| Compound | Space group | Method | Calculated energy band gap [eV] |
|---|---|---|---|
| CoBeB3 | Pmn21 | GGA-PBEsol | 0.0 |